Simulation summary

formula  space group  theory  net magnetization [μB/atom]
CrMn3Ga2C2  P3m1  r2SCAN meta-GGA  0.00